First-principles data

- ScBiO2Te (I4mm, No. 107), -3% biaxial strain in (110), no Poisson relaxation: PBEsol (remark: without LO-TO splitting) highest phonon wavenumber at q = 0 (without LO–TO splitting) 527 cm⁻¹
- HfSnGe2O8 (I-4, No. 82): SevenNet-l3i5 (machine-learned potential) (remark: without LO-TO splitting) highest phonon wavenumber at q = 0 (without LO–TO splitting) 756 cm⁻¹